Computed values

r2SCAN run on La3PdAg in P-1 finished: elastic constant (C11) = 52.8 GPa, elastic constant (C12) = 29.8 GPa, elastic constant (C13) = 42.1 GPa, elastic constant (C22) = 52.7 GPa, elastic constant (C23) = 38.7 GPa, elastic constant (C33) = 73.7 GPa
r²SCAN+rVV10 run on Y6As2Te3S in C2/m finished: quadrupole coupling size (S) = 1.25 MHz, highest NQR line (S) = 0.680 MHz
HSE06 run on TiNa2O2S in C2/c finished: computed band gap = 3.89 eV
r2SCAN run on lithium iridium boride (LiIrB) in Fddd finished: elastic constant (C44) = 78.1 GPa, elastic constant (C55) = 70.0 GPa, elastic constant (C66) = 109 GPa
r²SCAN+U shifted to the HSE06 gap run on yttrium chromium molybdenum oxide (YCr2MoO6) in R3 finished: refractive index at 589 nm (across c) = 2.30, refractive index at 589 nm (along c) = 2.29
r2SCAN run on Sr2RhIr3 in R-3m finished: bulk modulus = 149 GPa
r2SCAN run on intermetallic VCrRuAl in F-43m finished: interband ε2 (3 eV) = 28, interband ε2 (5 eV) = 8.8
r²SCAN+rVV10 run on C9H11ClN6O2 in P21 finished: electron mass (along b) = 1.5 m_e, electron mass (along a) = 41 m_e
r²SCAN+rVV10 run on SrAl2Cl8 in P2/c finished: bulk over shear modulus = 2.46, longitudinal sound speed = 3.15 km/s, transverse sound speed = 1.62 km/s, mean sound speed = 1.81 km/s, Debye temperature = 179 K, minimum lattice thermal conductivity = 0.39 W/(m K)
r2SCAN run on lanthanum rhodium palladium antimonide (La2Rh4PdSb3) in P-4m2 finished: permittivity at 633 nm (ε1) = 0.22, permittivity at 633 nm (ε2) = 16
r²SCAN+U+rVV10 run on rubidium mercury iron chloride (RbHgFe2Cl8) in C2/m finished: sizes of spin moments (with spin-orbit coupling, Hg) = 0.29 μB, sizes of spin moments (with spin-orbit coupling, Fe) = 3.84 μB, net spin moment (with spin-orbit coupling) = 9.00 μB per formula unit
r²SCAN+rVV10 run on Ce2H2BrCl3 in P3m1 finished: bulk modulus = 27 GPa
r2SCAN run on intermetallic CaPd8Zn4 in I4/mmm finished: reflectance (450 nm) = 52 %, reflectance (550 nm) = 55 %, reflectance (633 nm) = 59 %, reflectance (650 nm) = 59 %
r²SCAN+rVV10 run on potassium lithium silver chloride (KLiAg2Cl6) in P1 finished: sunlight absorbed by an opaque piece = 70 %, daylight through a 10 nm film = 80 %, width of hyperbolic range = 0.60 eV, mean interband ε2 from 800 to 2500 nm = 6.9
r2SCAN run on intermetallic Mn6Co5Ni in Immm finished: electrons per atom (filled shells, Mn 3d) = 5.8, band centre from the Fermi level (filled shells, Mn 3d) = -2.13 eV, electrons per atom (filled shells, Co 3d) = 7.9, band centre from the Fermi level (filled shells, Co 3d) = -1.80 eV, electrons per atom (filled shells, Ni 3d) = 8.7, band centre from the Fermi level (filled shells, Ni 3d) = -2.39 eV
r2SCAN run on intermetallic Y2In3Sn3 in Pmmm finished: interband ε2 (0.5 eV) = 96, interband ε2 (0.75 eV) = 57, interband ε2 (1 eV) = 45, interband ε2 (1.25 eV) = 32, interband ε2 (1.5 eV) = 28, interband ε2 (2 eV) = 23
r²SCAN+rVV10 run on Cu2Ba2SbAs in P-6m2 finished: permittivity at 633 nm (ε1) = 11, permittivity at 633 nm (ε2) = 14
r²SCAN+rVV10 shifted to the HSE06 gap run on potassium thallium copper bromide (KTlCuBr4) in P21/m finished: refractive index at long wavelengths = 2.23, electronic permittivity = 4.97, refractive index at 589 nm = 3.23, birefringence at long wavelengths = 0.598, birefringence at 589 nm = 2.841, onset of direct absorption at 1 per μm = 1.47 eV
r²SCAN+U run on rubidium indium tungsten fluoride (Rb2InWF6) in Fm-3m finished: energy above hull = 173 meV/atom, density = 4.90 g/cm³
r2SCAN run on Sc3RuRh2Al3 in P-62m finished: nearest neighbours (Ru–Al) = 2.55 Å, nearest neighbours (Rh–Al) = 2.69 Å, nearest neighbours (Sc–Rh) = 2.77 Å
r²SCAN+U run on CoV2O6 in P21/c finished: quadrupole coupling size (V) = 5.00 MHz, highest NQR line (V) = 1.03 MHz
r2SCAN run on Hf4IrCu3 in Pmmm finished: volume = 16.9 Å³/atom
r2SCAN run on intermetallic Ca5MgNi4 in C2/m finished: formation energy = -0.04 eV/atom
r²SCAN+rVV10 run on potassium gallium zirconium bromide (KGaZrBr6) in P-31c finished: field gradient Vzz (Br) = 11.3 ×10²¹ V/m², field gradient's asymmetry (Br) = 0.98, quadrupole coupling size (Br) = 84.7 MHz, highest NQR line (Br) = 48.7 MHz